{"formula": "Ge (Fd-3m) substitutionally doped with 1.4×10²¹ cm⁻³ Zn (3.12 at.%)", "case": "periodic array of neutral dopants, at the undoped r2SCAN lattice, no spin-orbit coupling, conduction band edge taken at L", "xc": "TASK on r²SCAN geometries", "remark": "the same calculation in HSE06 missed its lab check; the mass is rough, as the band is strongly mixed", "m*_opt (holes) [mₑ]": 0.340, "bare plasma frequency ωp [eV]": 3.33}